TiHfF6 (R-3m, no. 166) / HSE06 / calculated Eg 2.59 eV
EuKSiSe4 (P21/m, no. 11) / r2SCAN+rVV10 / K 3p orbital occupancy per atom 6.0 / normalized first moment of the occupied K 3p projected density of states about EF -13.65 eV / Eu 5d orbital occupancy per atom 1.6 / Eu 4f orbital occupancy per atom 6.7 / normalized first moment of the occupied Eu 4f projected density of states about EF -0.59 eV / Si 3p orbital occupancy per atom 2.3
AlZr4PN2 (P-6m2, no. 187) / r²SCAN / Zr 4d orbital occupancy per atom 2.8 / normalized first moment of the occupied Zr 4d projected density of states about EF -3.15 eV / Al 3p orbital occupancy per atom 2.2 / normalized first moment of the occupied Al 3p projected density of states about EF -2.42 eV / P 3p orbital occupancy per atom 3.8 / normalized first moment of the occupied P 3p projected density of states about EF -3.63 eV
ZrPd4Sb (Cmmm) / r²SCAN / plasma frequency 4.45 eV / root mean square (RMS) electron velocity on the Fermi surface 5.83 ×10⁵ m/s / ρ0λ product 15.5 ×10⁻¹⁶ Ω m² / lowest plasma frequency ωp 3.95 eV / highest plasma frequency ωp in any direction 4.83 eV / ρλ along the most favorable axis 13.5 ×10⁻¹⁶ Ω m²